Calculated properties

PuAl3 (R-3m, no. 166) (+3.6% uniaxial strain along [11-20]) was studied in HISS (remark: not the ground state), where its net spin moment equals 1.3 Bohr magnetons per atom.
Cs2NaFeI6 (P-3m1, no. 164) was studied in DFT-PBEsol, where its density of electronic states g(E) within roughly 0.2 eV on either side of the Fermi level equals 0.743 states/eV per atom, its spin polarization near EF equals -39.72 % and its highest spin magnetic moment among all atomic sites equals 3.516 μ_B.
Within DFT (LDA), Pd3Al5 (Pmmm, no. 47) (remark: doubtful: it includes the strain energy of another functional's geometry) is found to have an E_f of -0.6 eV atom⁻¹.
Al3N2P (Cmc2_1, no. 36) was studied in DFT (r2SCAN), where its E_f equals -1.2 eV atom⁻¹.